tetragonal Ta₂Ni (110)/tetragonal ZrO₂ (001) interface by r²SCAN+rVV10 -> closest atomic contact across the interface 2.04 Å, interfacial dipole energy -0.294 eV
rhombohedral NaHF₂ (01-12)/hexagonal ZnO (10-10) interface by r²SCAN+rVV10 -> interface separation energy 0.921 J/m^2, closest atomic contact across the interface 2.12 Å, interfacial dipole energy -1.17 eV
rutile RuO₂ (110)/cubic Sr₃SnO (100) interface, lattice match 3 by r²SCAN+rVV10 -> interface separation energy 2.96 J/m^2, closest atomic contact across the interface 2.33 Å, Φ(film) − Φ(substrate) 2.62 eV
P63/mmc InGaO3(11-20) on Pm-3m KTaO3(110) by r²SCAN+rVV10 -> interface separation energy 1.34 J/m^2, closest atomic contact across the interface 1.90 Å, interfacial dipole energy -0.913 eV